Simulation summary

* methylated amorphous SiO2 (a model of SiOCH), with 2.8 Si-CH3 and 1.4 OH per nm², p-toluidine adsorbed, 1.45 nm² cell: transition-state theory on optB88-vdW//r²SCAN+rVV10 (remark: not checked against measurements; one patch of a glass that a learned potential made; the slab may have a lower form) Arrhenius activation energy of molecular desorption (250 °C) 1.16 eV, log10 of the rate constant of molecular desorption in s⁻¹ (150 °C) 4.5, log10 of the rate constant of molecular desorption in s⁻¹ (250 °C) 7.2, log10 of the rate constant of molecular desorption in s⁻¹ (350 °C) 9.0, log10 of the rate constant of molecular desorption in s⁻¹ (450 °C) 10.2
* clean copper (111) surface, (cyclopentadienyl)tris(dimethylamido)hafnium adsorbed on a full inhibitor layer of acetylacetone (enol) (bound by Hacac → C5H7O2* + ½ H2; 2.7 per nm²), less one molecule per cell,, 1.48 nm² supercell: transition-state theory on r²SCAN+rVV10 (remark: not checked against measurements; with estimated vibrations) Arrhenius activation energy of molecular desorption (250 °C) 1.02 eV, log10 of the prefactor of molecular desorption in s⁻¹ (250 °C) 19.1, log10 of the rate constant of molecular desorption in s⁻¹ (150 °C) 6.9, log10 of the rate constant of molecular desorption in s⁻¹ (250 °C) 9.2, log10 of the rate constant of molecular desorption in s⁻¹ (350 °C) 10.8
* amorphous Al<sub>2</sub>O<sub>3</sub> with 7.2 OH/nm², acetic acid adsorbed, 1.11 nm² supercell: transition-state theory on r²SCAN+rVV10 (remark: not checked against measurements; includes a surface proton's move; one patch of a glass that a learned potential made; the slab has a lower form) Arrhenius activation energy of molecular desorption (250 °C) 1.44 eV, log10 of the prefactor of molecular desorption in s⁻¹ (250 °C) 18.4, log10 of the rate constant of molecular desorption in s⁻¹ (150 °C) 1.2, log10 of the rate constant of molecular desorption in s⁻¹ (250 °C) 4.5, log10 of the rate constant of molecular desorption in s⁻¹ (350 °C) 6.7, log10 of the rate constant of molecular desorption in s⁻¹ (450 °C) 8.3
* amorphous TiO<sub>2</sub> with 4.1 OH/nm², HfCl4 adsorbed on a full inhibitor layer of bis(dimethylamino)dimethylsilane (bound by SiMe2(NMe2)2 + H* → SiC4H12N* + C2H7N; 2.0 per nm²), 1.46 nm² supercell: transition-state theory on rev-vdW-DF2//r²SCAN+rVV10 (remark: not checked against measurements; one patch of a glass that a learned potential made; with estimated vibrations) Arrhenius activation energy of molecular desorption (250 °C) 0.91 eV, log10 of the rate constant of molecular desorption in s⁻¹ (150 °C) 7.0, log10 of the rate constant of molecular desorption in s⁻¹ (250 °C) 9.1, log10 of the rate constant of molecular desorption in s⁻¹ (350 °C) 10.5
* clean tungsten (110) surface, dichlorobis(cyclopentadienyl)hafnium adsorbed on a full inhibitor layer of butanethiol (bound by BuSH → C4H9* + S* + ½ H2; 2.7 per nm²), 1.48 nm² supercell: transition-state theory on optB88-vdW//r²SCAN+rVV10 (remark: not checked against measurements; with estimated vibrations) Arrhenius activation energy of molecular desorption (250 °C) 0.93 eV, log10 of the rate constant of molecular desorption in s⁻¹ (150 °C) 6.6, log10 of the rate constant of molecular desorption in s⁻¹ (250 °C) 8.7, log10 of the rate constant of molecular desorption in s⁻¹ (350 °C) 10.1
* clean ruthenium (0001) surface, (diisopropylamino)silane adsorbed on a full inhibitor layer of aniline (bound by aniline → C6H6N* + ½ H2; 1.9 per nm²), less one molecule per cell,, 1.57 nm² supercell: transition-state theory on rev-vdW-DF2//r²SCAN+rVV10 (remark: not checked against measurements; with estimated vibrations) Arrhenius activation energy of molecular desorption (250 °C) 3.30 eV, log10 of the rate constant of molecular desorption in s⁻¹ (150 °C) -21.3, log10 of the rate constant of molecular desorption in s⁻¹ (250 °C) -13.8, log10 of the rate constant of molecular desorption in s⁻¹ (350 °C) -8.7
* clean molybdenum (110) surface, Mo(CO)6 adsorbed on a full inhibitor layer of benzenethiol (bound by PhSH → C6H5* + S* + ½ H2; 2.0 per nm²), 1.54 nm² supercell: transition-state theory on optB88-vdW//r²SCAN+rVV10 (remark: not checked against measurements; with estimated vibrations) Arrhenius activation energy of molecular desorption (250 °C) 0.47 eV, log10 of the rate constant of molecular desorption in s⁻¹ (150 °C) 10.8, log10 of the rate constant of molecular desorption in s⁻¹ (250 °C) 11.9, log10 of the rate constant of molecular desorption in s⁻¹ (350 °C) 12.6
* bare TiN(100), (1-ethyl-1,4-cyclohexadiene)(ethylbenzene)ruthenium adsorbed on a full inhibitor layer of ethanol (bound by EtOH → C2H5O* + ½ H2; 6.7 per nm²), less one molecule per cell,, 1.78 nm² cell: transition-state theory on optB88-vdW//r²SCAN+rVV10 (remark: not checked against measurements; its electronic state is in doubt; with estimated vibrations) Arrhenius activation energy of molecular desorption (250 °C) 0.86 eV, log10 of the rate constant of molecular desorption in s⁻¹ (150 °C) 8.8, log10 of the rate constant of molecular desorption in s⁻¹ (250 °C) 10.8, log10 of the rate constant of molecular desorption in s⁻¹ (350 °C) 12.1
* amorphous HfO<sub>2</sub> with 6.7 OH/nm², (1-ethyl-1,4-cyclohexadiene)(ethylbenzene)ruthenium adsorbed, 1.19 nm² supercell: transition-state theory on ωB97M-V//r²SCAN+rVV10 (remark: not checked against measurements; crowded by its periodic images; one patch of a glass that a learned potential made) Arrhenius activation energy of molecular desorption (250 °C) 1.43 eV, log10 of the rate constant of molecular desorption in s⁻¹ (150 °C) 1.8, log10 of the rate constant of molecular desorption in s⁻¹ (250 °C) 5.1, log10 of the rate constant of molecular desorption in s⁻¹ (350 °C) 7.3, log10 of the rate constant of molecular desorption in s⁻¹ (450 °C) 8.9
* amorphous WO<sub>3</sub>, OH coverage 4.1 nm⁻² (native WOx model), bis(ethylcyclopentadienyl)ruthenium adsorbed on a full inhibitor layer of butylphosphonic acid (bound by BuPO3H2 + OH* → PC4H10O3* + H2O; 1.4 per nm²), 1.46 nm² supercell: transition-state theory on rev-vdW-DF2//r²SCAN+rVV10 (remark: not checked against measurements; its electronic state is in doubt; one patch of a glass that a learned potential made; with estimated vibrations) Arrhenius activation energy of molecular desorption (250 °C) 0.86 eV, log10 of the rate constant of molecular desorption in s⁻¹ (150 °C) 8.0, log10 of the rate constant of molecular desorption in s⁻¹ (250 °C) 10.0, log10 of the rate constant of molecular desorption in s⁻¹ (350 °C) 11.3
* a-Si<sub>3</sub>N<sub>4</sub> with 4.3 NH<sub>2</sub>/nm² and 4.3 NH/nm², MoCl5 adsorbed on a full inhibitor layer of CF3COOH (bound by CF3COOH + NH2* → C2O2F3* + NH3; 3.4 per nm²), 1.16 nm² supercell: transition-state theory on optB88-vdW//r²SCAN+rVV10 (remark: not checked against measurements; one patch of a glass that a learned potential made; the slab has a lower form; with estimated vibrations) Arrhenius activation energy of molecular desorption (400 °C) 0.68 eV, log10 of the rate constant of molecular desorption in s⁻¹ (250 °C) 10.0, log10 of the rate constant of molecular desorption in s⁻¹ (400 °C) 11.5, log10 of the rate constant of molecular desorption in s⁻¹ (550 °C) 12.4
* hydroxylated (0001) surface of wurtzite ZnO with 5.6 bridging OH groups per nm², butanethiol adsorbed, 1.08 nm² supercell: transition-state theory on optB88-vdW//r²SCAN+rVV10 (remark: not checked against measurements; includes a rearrangement of the surface; the polar slab has an unscreened field) Arrhenius activation energy of molecular desorption (250 °C) 0.76 eV, log10 of the rate constant of molecular desorption in s⁻¹ (150 °C) 8.3, log10 of the rate constant of molecular desorption in s⁻¹ (250 °C) 10.0, log10 of the rate constant of molecular desorption in s⁻¹ (350 °C) 11.2, log10 of the rate constant of molecular desorption in s⁻¹ (450 °C) 12.0
* monoclinic ZrO<sub>2</sub>(-111), hydroxylated (4.5 bridging OH per nm²), tetrakis(dimethylamido)zirconium adsorbed on a full inhibitor layer of acetic acid (bound by AcOH + OH* → C2H3O2* + H2O; 4.5 per nm²), less one molecule per cell,, 1.33 nm² supercell: transition-state theory on ωB97M-V//r²SCAN+rVV10 (remark: not checked against measurements; with estimated vibrations) Arrhenius activation energy of molecular desorption (250 °C) 1.18 eV, log10 of the rate constant of molecular desorption in s⁻¹ (150 °C) 8.3, log10 of the rate constant of molecular desorption in s⁻¹ (250 °C) 11.0, log10 of the rate constant of molecular desorption in s⁻¹ (350 °C) 12.8
* non-crystalline RuO<sub>2</sub> skin on Ru(0001) carrying 3.8 OH groups per nm² (native oxide of ruthenium, modelled), MoF6 adsorbed, 1.57 nm² supercell: transition-state theory on optB88-vdW//r²SCAN+rVV10 (remark: not checked against measurements; a structure isn't fully relaxed; its electronic state is in doubt; one patch of a glass that a learned potential made; the reference surface relaxed to a lower form) Arrhenius activation energy of molecular desorption (250 °C) 1.26 eV, log10 of the rate constant of molecular desorption in s⁻¹ (150 °C) 2.2, log10 of the rate constant of molecular desorption in s⁻¹ (250 °C) 5.1, log10 of the rate constant of molecular desorption in s⁻¹ (350 °C) 7.0, log10 of the rate constant of molecular desorption in s⁻¹ (450 °C) 8.4
* amorphous Ta<sub>2</sub>O<sub>5</sub> with 4.7 OH/nm², HfCl4 adsorbed on a full inhibitor layer of aniline (bound by aniline + OH* → C6H6N* + H2O; 3.9 per nm²), 1.27 nm² supercell: transition-state theory on ωB97M-V//r²SCAN+rVV10 (remark: not checked against measurements; one patch of a glass that a learned potential made; the slab has a lower form; with estimated vibrations) Arrhenius activation energy of molecular desorption (250 °C) 0.68 eV, log10 of the rate constant of molecular desorption in s⁻¹ (150 °C) 9.4, log10 of the rate constant of molecular desorption in s⁻¹ (250 °C) 11.0, log10 of the rate constant of molecular desorption in s⁻¹ (350 °C) 12.0
* pristine Si<sub>0.5</sub>Ge<sub>0.5</sub>(100) with tilted dimers in a p(2×2) arrangement, GeCl4 adsorbed, 1.22 nm² supercell: transition-state theory on HSE06-D3(BJ)//r²SCAN+rVV10 (remark: not checked against measurements; one random arrangement of the alloy) Arrhenius activation energy of molecular desorption (250 °C) 0.57 eV, log10 of the rate constant of molecular desorption in s⁻¹ (150 °C) 8.9, log10 of the rate constant of molecular desorption in s⁻¹ (250 °C) 10.2, log10 of the rate constant of molecular desorption in s⁻¹ (350 °C) 11.1, log10 of the rate constant of molecular desorption in s⁻¹ (450 °C) 11.7
* bare Co(0001), tetrakis(dimethylamido)hafnium adsorbed on a full inhibitor layer of (dimethylamino)trimethylsilane (bound by SiMe3(NMe2) → SiC5H14N* + ½ H2; 2.0 per nm²), 1.47 nm² cell: transition-state theory on r²SCAN+rVV10 (remark: not checked against measurements; with estimated vibrations) Arrhenius activation energy of molecular desorption (250 °C) 0.76 eV, log10 of the prefactor of molecular desorption in s⁻¹ (250 °C) 19.1, log10 of the rate constant of molecular desorption in s⁻¹ (150 °C) 10.0, log10 of the rate constant of molecular desorption in s⁻¹ (250 °C) 11.7, log10 of the rate constant of molecular desorption in s⁻¹ (350 °C) 12.9
* bare Pt(111), MoCl5 adsorbed on a full inhibitor layer of acetic acid (bound by AcOH → C2H3O2* + ½ H2; 7.2 per nm²), less one molecule per cell,, 1.67 nm² cell: transition-state theory on optB88-vdW//r²SCAN+rVV10 (remark: not checked against measurements; each molecule is taken to wait as the bound ion; the adsorbed precursor is ionized, so this holds only at about one per cell; with estimated vibrations) Arrhenius activation energy of molecular desorption (400 °C) 1.32 eV, log10 of the rate constant of molecular desorption in s⁻¹ (250 °C) 4.1, log10 of the rate constant of molecular desorption in s⁻¹ (400 °C) 7.0, log10 of the rate constant of molecular desorption in s⁻¹ (550 °C) 8.8